DFT results

We ran DFT-LDA on Ti2PtNiSi4 [Pm] ((001) biaxial strain, ε = -1%) and found that its lattice parameter along the a axis is 5.250 angstrom, its cell parameter along the b axis is 3.583 angstrom, its length of lattice vector c is 5.967 angstrom, its crystal density is 6.833 g cm⁻³, its mean nearest-neighbor separation is 2.370 angstrom and its min. Ni–1NN distance is 2.252 angstrom.
When ZrNb5N6 [R32] ((10-10) biaxial strain, ε = +1.5%) is calculated with r²SCAN, the length of lattice vector c is 16.95 angstrom, the crystal density is 7.982 g cm⁻³, the mean nearest-neighbor separation is 2.213 angstrom, the min. Nb–1NN distance is 2.197 angstrom, the longest Nb–neighbour distance in the first coordination sphere is 2.261 angstrom and the ε⊥ (normal to the (10-10) plane) is -0.904 %.
When cubic perovskite PZO is calculated with GGA-PBE (remark: doubtful), the direction-averaged hole mass mh (harmonic mean) is 1.639 m₀.
We ran GGA-PBE on LuYAl2O6 [Pmma] (Pmma order with 33% unlike pairs) and found that its crystal density is 6.742 g cm⁻³, its mean nearest-neighbor separation is 1.959 angstrom, its lattice parameter along the a axis is 5.219 angstrom, its cell parameter along the b axis is 7.483 angstrom and its length of lattice vector c is 5.220 angstrom.
We ran GGA-PBEsol on GaSc2N3 [P3m1] (remark: without LO-TO splitting) and found that its highest Γ-point phonon frequency is 668 1/cm.
We ran PET-OMat-S (machine-learned potential) on Ru4PdNi3Si4 [Pm] (ε_[010] = +1%, uniaxial) and found that its E_strained − E_unstrained is 0.833 meV per atom and its uniaxial stress σ (positive in tension) is 2.139 GPa.
When Ru2Rh [P-3m1] is calculated with GGA-PBEsol, the out-of-plane (c-axis) ρλ product is 6.209 10⁻¹⁶ Ω m².
We ran TPSS on AgSn2 [I4/mmm] and found that its mean density of states in a window of roughly ±0.2 eV centred on EF is 0.395 states/eV per atom and its mean magnitude of the group velocity on the Fermi surface is 9.783 10⁵ m/s.
When ilmenite-type magnesium metastannate is calculated with GGA-PBE, the atomic volume is 12 A^3/atom.
We ran GGA-PBEsol on B12GeC2 [Cm] (ε_[001] = +1.2%, uniaxial) (remark: doubtful) and found that its direction-averaged hole mass mh (harmonic mean) is 0.678 m₀.
We ran GGA-PBEsol on W3MoSi8 [C2/m] (+1.5% uniaxial strain along [010]) and found that its atomic volume is 13 A^3/atom.
We ran GGA-PBE on a 2D form of TaMoSe4 (-1.5% in-plane uniaxial strain perpendicular to the shortest lattice vector) and found that its mean density of states in a window of roughly ±0.2 eV centred on EF is 0.597 states/eV per atom, its E_strained − E_unstrained is 2.262 meV per atom and its 2D uniaxial stress σ (positive in tension) is -1.419 N/m.